Calculated properties

OH-terminated amorphous SiO₂ (4.1 OH nm⁻²), GeCl4 adsorbed, 1.45 nm² cell by r2SCAN+rVV10 (remark: one patch of a glass that a learned potential made; the reference surface relaxed to a lower form; the slab has a lower form) => shortest distance from the molecule's Cl to the surface's H 2.28 Å, net Bader charge of the adsorbed molecule 0.04 e